Computed values

Crystal & Symmetry & Method & Volume [Å³/atom] \\
\hline
ordered In$_{0.25}$Al$_{0.75}$Sb$_{0.25}$As$_{0.75}$ & P3m1 & HISS+SOC & 25.5 \\